| Crystal | Space group | System | Functional | Remark | Result |
|---|---|---|---|---|---|
| tetragonal BaPbO3 | I4/mcm | (100) surface, 6.0 Å film | PBE+D3 | doubtful: it includes the strain energy of another functional's geometry | γ_surf 0.9 J m-2 |
| TiAu2 (1 1 0) | I4/mmm, no. 139 | 4.8 Å thick | LDA | - | highest spin moment of any atom 0.000 Bohr magnetons |
| ZrTa2C3 (10-10) | P-3m1, no. 164 | 5.5 Å thick | vdW-DF-cx | - | work function 4.2 eV |
| wurtzite MgTe | P63mc | (10-10) surface, 4.0 Å film | r2SCAN+D4 | - | CBM depth below vacuum 2.6 eV |
| MgCdZn2O4 | P3m1 | - | LDA | - | Debye temperature derived from elastic moduli 352.0 K |
| SnSiO4 | Cmmm | - | r2SCAN | - | Hill shear modulus 140.6 GPa; E_Hill 357.3 GPa |
| CdCl2-type NiCl2 | - | free-standing 2D crystal, 2 ML | LDA | - | IP 6.3 eV |
| TiSi (1 0 0) | Cmmm, no. 65 | 3.6 Å thick | BLYP | doubtful: it includes the strain energy of another functional's geometry | γ_surf 0.9 J m-2 |
| HfTaSe4 | P2/m, no. 10 | free-standing 2D crystal, 1 monolayer | PBEsol | - | calculated band gap 0.0 eV |
| zinc-blende GaP | F-43m | Se substituting for P, 1 in 16 | WC | doubtful: it includes the strain energy of another functional's geometry | substitutional energy 0.8 eV |
| TaZrN | - | (100) film, about 8 Å thick | PBEsol | - | work function 3.9 eV |
| MgTaNbO6 (1 0 1) | P-42_1m, no. 113 | 8.4 Å thick | LDA | - | CBM depth below vacuum 5.2 eV |
| ThCr2Si2-type BaPd2As2 (1 0 0) | I4/mmm, no. 139 | 6.8 Å thick | PW91 | doubtful | electronic density of states near the Fermi level (within about 0.2 eV) 0.573 states/eV per atom |
| HfSn3Se8 | P-3m1, no. 164 | free-standing 2D crystal, 1 monolayer | PBE+D3(BJ) | - | IP 6.0 eV |
| TiSnO4 | Cmmm, no. 65 | titanium-site zirconium (ZrTi), on 1 of 4 sublattice sites | PBE | doubtful: it includes the strain energy of another functional's geometry | substitutional energy -1.1 eV |
| ordered Zr0.5Ti0.5N | R-3m, no. 166 | titanium-site tungsten (WTi), on 1 of 7 sublattice sites | PBE | - | electronic density of states near the Fermi level (within about 0.4 eV) 0.417 states/eV per atom |
| GaAl5 (1 0 0) | C2/m, no. 12 | 6.0 Å thick | PBE | doubtful: it includes the strain energy of another functional's geometry | γ_surf 1.0 J m-2 |
| Zn2SSe | R3m | (11-20) surface, 7.8 Å film | HSE06 | - | IP 6.5 eV |
| ordered W0.5Mo0.5Si2 | Fddd, no. 70 | molybdenum-site chromium (CrMo), on 1 of 4 sublattice sites | vdW-DF-cx | - | electronic density of states near the Fermi level (within about 0.4 eV) 0.132 states/eV per atom |
| Ru2PtNi | P3m1, no. 156 | - | PET-OMat-S (machine-learned potential) | - | bulk modulus B0 249 GPa |
| BiSbS3 | P2_1/m, no. 11 | free-standing 2D crystal, 2 ML | r2SCAN | - | electron effective mass m* 0.18 m0 |
| ordered In0.6Ga0.4P0.4As0.6 | R3m, no. 160 | arsenic-site silicon (SiAs) (site 3 of 3), with 11.1% silicon | r2SCAN | - | calculated largest Eg near the Fermi energy 0.387 eV; calculated HOMO-LUMO gap 0.000 eV |
| PbCdSnTe3 | P3m1, no. 156 | - | rSCAN | - | electronic density of states near the Fermi level (within about 0.4 eV) 0.109 states/eV per atom |
| PbSiC2 | P-4m2, no. 115 | neutral interstitial lead (Pb_i), vs. pure elements, 32 atoms/cell | r2SCAN | doubtful: it includes the strain energy of another functional's geometry | defect formation enthalpy ΔHf 7.5 eV |